First-principles data

1. HfSeTe (P3m1), sheet, 2-layer-thick film: DFT-LDA density of states within about 0.2 eV of the Fermi energy 0.231 states/eV per atom
2. ReFe3(0001) (P63/mmc), film 10.0 angstroms in thickness: GGA-PBEsol (remark: doubtful) density of states within about 0.2 eV of the Fermi energy 1.304 states/eV per atom
3. Ag3Au, (111) film, ca. 7 Å thick, outermost silver exchanged for cadmium: PBE+D3(BJ) density of states within about 0.2 eV of the Fermi energy 0.322 states/eV per atom
4. NiAgIn(11-20) (P3m1), film 8.9 angstroms in thickness: GGA-PBEsol density of states within about 0.2 eV of the Fermi energy 0.517 states/eV per atom
5. AgPbSn (Fmmm): DFT-LDA density of states within about 0.2 eV of the Fermi energy 0.388 states/eV per atom
6. Ru(311) (Fm-3m), film 13.5 angstroms in thickness: DFT-LDA density of states within about 0.2 eV of the Fermi energy 1.178 states/eV per atom
7. HfGe2 (Cmcm), (001) surface, 3.7 Å film: GGA-PBE density of states within about 0.2 eV of the Fermi energy 0.743 states/eV per atom
8. CuIn2(010) (C2/m), film 8.6 angstroms in thickness: GGA-PBE (remark: doubtful) density of states within about 0.2 eV of the Fermi energy 0.512 states/eV per atom
9. ordered Hf0.5Zr0.5C (P4/mmm): SCAN density of states within about 0.2 eV of the Fermi energy 0.120 states/eV per atom
10. O1-CoO2, sheet, 2-layer-thick film: rev-vdW-DF2 density of states within about 0.2 eV of the Fermi energy 0.842 states/eV per atom, spin polarization P close to the Fermi level -56.18 %, largest atomic spin magnetic moment 0.634 μ_B
11. Mo3Ge2Si4(001) (C2/m), film 6.2 angstroms in thickness: GGA-PBE density of states within about 0.2 eV of the Fermi energy 0.659 states/eV per atom
12. CrMnAs2, (010) film, ~12 Å thick, indexed on the ordered crystal's axes, outermost Cr replaced by V: r²SCAN density of states within about 0.2 eV of the Fermi energy 0.721 states/eV per atom, spin polarization P close to the Fermi level 12.97 %, largest atomic spin magnetic moment 2.695 μ_B
13. PtCu2 (I4/mmm): GGA-PBEsol density of states within about 0.2 eV of the Fermi energy 0.374 states/eV per atom, Fermi-surface average of v_F 7.935 10⁵ m/s
14. L12-ordered Au3Cu: GGA-PBEsol density of states within about 0.2 eV of the Fermi energy 0.315 states/eV per atom
15. bcc Nb: GGA-PBEsol density of states within about 0.2 eV of the Fermi energy 1.475 states/eV per atom, Fermi-surface average of v_F 5.752 10⁵ m/s
16. CuSe (Pmmn), sheet, layer count 1: PBE+D3(BJ) density of states within about 0.2 eV of the Fermi energy 0.391 states/eV per atom
17. CoAg (P4/nmm): GGA-PBE density of states within about 0.2 eV of the Fermi energy 0.741 states/eV per atom, Fermi-surface average of v_F 3.923 10⁵ m/s, spin polarization P close to the Fermi level -57.36 %, largest atomic spin magnetic moment 1.661 μ_B
18. BaHg (Pm-3m): DFT-LDA density of states within about 0.2 eV of the Fermi energy 0.666 states/eV per atom, Fermi-surface average of v_F 6.965 10⁵ m/s
19. GaAlNP (R3m): GGA-PBEsol density of states within about 0.2 eV of the Fermi energy 0.155 states/eV per atom, Fermi-surface average of v_F 5.417 10⁵ m/s
20. PtPdGe2(100) (Pmn21), film 5.5 angstroms in thickness: AM05 density of states within about 0.2 eV of the Fermi energy 0.509 states/eV per atom
21. Fe2NiO3 (I4/mmm): GGA-PBE density of states within about 0.2 eV of the Fermi energy 0.807 states/eV per atom, spin polarization P close to the Fermi level -43.69 %, largest atomic spin magnetic moment 3.393 μ_B
22. L10 MnGa(110), film 11.3 angstroms in thickness: GGA-PBEsol density of states within about 0.2 eV of the Fermi energy 0.655 states/eV per atom, spin polarization P close to the Fermi level 0.42 %, largest atomic spin magnetic moment 2.913 μ_B
23. ordered Ta0.5Nb0.5Tc, (110) film, ca. 9 Å thick, outermost tantalum exchanged for titanium: GGA-PBE density of states within about 0.2 eV of the Fermi energy 0.862 states/eV per atom
24. TiAl(11-20) (P-6m2), film 5.7 angstroms in thickness: GGA-PBE density of states within about 0.2 eV of the Fermi energy 0.688 states/eV per atom
25. WVO4 (Cmmm), (100) surface, 10.0 Å film: GGA-PBE density of states within about 0.2 eV of the Fermi energy 0.427 states/eV per atom, spin polarization P close to the Fermi level 55.64 %
26. Nb2W5(001) (C2/m), film 5.2 angstroms in thickness: GGA-PBEsol density of states within about 0.2 eV of the Fermi energy 1.089 states/eV per atom
27. TaWN2 (Imm2), (100) surface, 8.8 Å film: GGA-PBEsol density of states within about 0.2 eV of the Fermi energy 0.367 states/eV per atom
28. Ta2MoCo (Fm-3m): GGA-PBEsol density of states within about 0.2 eV of the Fermi energy 0.726 states/eV per atom, Fermi-surface average of v_F 3.351 10⁵ m/s, spin polarization P close to the Fermi level 43.50 %, largest atomic spin magnetic moment 0.919 μ_B
29. HfWN2(11-20) (P-6m2), film 8.7 angstroms in thickness: r²SCAN density of states within about 0.2 eV of the Fermi energy 0.459 states/eV per atom
30. PdNb2S6 (C2/m), sheet, 2-layer-thick film: vdW-DF-cx density of states within about 0.2 eV of the Fermi energy 0.164 states/eV per atom
31. Co2NiCu (I4/mmm): GGA-PBE density of states within about 0.2 eV of the Fermi energy 1.142 states/eV per atom, Fermi-surface average of v_F 2.669 10⁵ m/s, spin polarization P close to the Fermi level -72.38 %, largest atomic spin magnetic moment 1.647 μ_B
32. ZnSnPAs(11-20) (R3m), film 6.2 angstroms in thickness: GGA-PBE (remark: doubtful) density of states within about 0.2 eV of the Fermi energy 0.279 states/eV per atom